First-principles data

## ordered YTa0.5Nb0.5O4 (space group P2, No. 3)
PBEsol results
mean Nb–neighbor distance (4 nearest neighbors): 1.915 Å
mean Ta–neighbor distance (4 nearest neighbors): 1.927 Å